Computed values

According to HSE06, a V_{Zn}× center (3-fold site) in a sheet of Zn₂PI (36-atom supercell) (remark: doubtful) has an ionization potential of 4.64 eV.
At the PET-OMat-S (machine-learned potential) level, the (11-20) surface of MgAg (R-3m) (7.5 Å film) shows a surface energy of 0.78 J/m².
At the PBE+D3 level, a C_{N} center in Al₂NP (P3m1, no. 156) (1 out of 9) (remark: doubtful: it includes the strain energy of another functional's geometry) shows a substitution energy of 2.09 eV.
At the LDA level, fluorite-type cobalt disilicide (Fm3̄m, no. 225) shows a density of states within about 0.4 eV of the Fermi level of 0.371 states/eV per atom.
According to LDA, an O_{N} center in vanadium nitride (VN) (P6₃/mmc, no. 194) (x_O = 25%) has a density of states within about 0.4 eV of the Fermi level of 0.553 states/eV per atom.
According to r2SCAN, a Mo_{Nb} center (site 2 of 2) in HfNb₃C₄ (R3̄m, no. 166) (1 out of 12) has a density of states within about 0.4 eV of the Fermi level of 0.296 states/eV per atom.
At the PBE+D3(BJ) level, Br substituting for S (next to 1 Cu and 3 Ga) in CuGaS2 (Pmn21) (1 in 16) (remark: doubtful) shows a density of states within about 0.4 eV of the Fermi level of 0.137 states/eV per atom.
According to PBEsol, Cs₂PtH₆ (Fm3̄m, no. 225) has an energy of formation of -0.44 eV per atom.
According to PBE, an ordered W₀.₅Mo₀.₅C(100) slab (Imm2, no. 44) (d_slab = 4.4 Å) has a surface energy of 3.58 J/m².
At the PET-OMat-S (machine-learned potential) level, ordered Cs₁.₅K₀.₅LiLaCl₆ (P4̄m2, no. 115) shows a volume of 31.5 Å³ per atom.
According to LDA, an In₂NP(112̄0) slab (P3m1, no. 156) (d_slab = 7.6 Å) has an ionization potential of 5.47 eV.
According to PBEsol, a Se_{Br} center in YBi₂O₄Br (P4/mmm, no. 123) (1 out of 4) has a substitution energy of 2.33 eV.
At the PBEsol level, In₂GaAs₂Sb (P3m1, no. 156) shows a density of states within about 0.2 eV of the Fermi level of 0.065 states/eV per atom.
According to PBE+D3(BJ), a sheet of Sc₂SeTe₂ (R3m, no. 160) (3L) has a calculated smallest direct gap of 0.823 eV.
According to HSE06, a zinc-blende aluminum arsenide(110) slab (d_slab = 4.1 Å) has an electron affinity of 3.47 eV. Experimentally, AlAs (F-43m) has an electron affinity of 3.5 eV (300 K).
According to r2SCAN+D3(BJ), a sheet of monoclinic gallium telluride (1L) has an electron affinity of 3.68 eV.